Within r2SCAN+rVV10, the band of the antisymmetric Si-C stretch of CH3 bonded to Si (mixed with the symmetric Si-N stretch of NH bonded to two Si; the higher in wavenumber of 2 such; one mode per cell) at the reacting site after the step N-H* + SiMe3(NMe2) → N-SiMe3* + HNMe2 on α-cristobalite SiO<sub>2</sub>(101) surface with 4.9 NH<sub>2</sub>/nm² (1.6 nm² cell) (remark: one of several forms of this termination; the product may have lower forms) is found to have a mean length of the stretching bonds of 1.869 Å, a Cartesian force constant between the bond's two atoms (along the bond) of 14.8 eV/Å² and a share of the named motion in the band of 34 %.